Calculated properties

1. amorphous SiO$_{2}$ slab bearing 4.1 OH per square nanometer of surface, band of the symmetric Si-O stretch of O bonded to two Si (mixed with the motion of the slab's own bonds; rock of CH2 bonded to C and Si; one mode per cell) at the reacting site before the step O-H* + O-Si(nPr)Cl2* → (O)2Si(nPr)Cl* + HCl (earlier: Si(nPr)Cl3 binds at O-H and loses Cl as HCl), 1.5 nm² surface cell: PBEsol (remark: not checked against measurements; one small patch, and a learned potential made the glass; less sure, as it couples to atoms that were held; rough, from few k-points) infrared intensity (per cell, summed over both in-plane directions) 210 km/mol
2. amorphous InGaZnO4 with 6.9 OH per nm², band of the bend of OH bonded to Ga and W (the higher in wavenumber of 2 such; one mode per cell) at the reacting site after the step O-H* + WF6 → O-WF5* + HF, 1.2 nm² cell: r²SCAN+rVV10 (remark: not checked against measurements; one small patch, and a learned potential made the glass; the product may have lower forms) infrared intensity (per cell, field normal to the surface) 21 km/mol
3. amorphous HfO$_{2}$ slab bearing 6.7 OH per square nanometer of surface, band of the Hf-Cl stretch of Cl bonded to Hf (mixed with the antisymmetric Hf-O stretch of OH bonded to two Hf; 2 modes per cell) at the reacting site before the step O-HfCl3* + H2O → O-HfCl2(OH)* + HCl (earlier: HfCl4 binds at O-H and loses Cl as HCl), 1.2 nm² surface cell: PBEsol (remark: not checked against measurements; one small patch, and a learned potential made the glass; less sure, as it couples to atoms that were held) infrared intensity (per cell, field normal to the surface) 40 km/mol
4. adsorbate-free Ru(0001), band of the skeletal bend at CH2 bonded to C and two Ru (mixed with the symmetric Ru-C stretch of CH2 bonded to C and two Ru; one mode per cell) at the reacting site after the step Et* → CH2=CH2* + H* (earlier: Et is adsorbed alone), 1.0 nm² surface cell: PBEsol (remark: not checked against measurements; the product may have lower forms) infrared intensity (per cell, field normal to the surface) 0.0 km/mol